Calculated properties

| formula | symmetry | system | functional | result |
|---|---|---|---|---|
| Zn₃S₂Se | P3̄m1 | - | PET-OMat-S (machine-learned potential) | atomic volume 18 Å^3/atom |
| ordered Mg₀.₅Zn₀.₅Te | R3m | at 1.5 GPa | PBEsol | ΔV/V_0 -3.386 % |